## Hf5S3Se5Te2 (#156), +3% isotropic strain within the (0001) plane
HSE06+D3(BJ) results
calculated smallest direct gap: 0.923 eV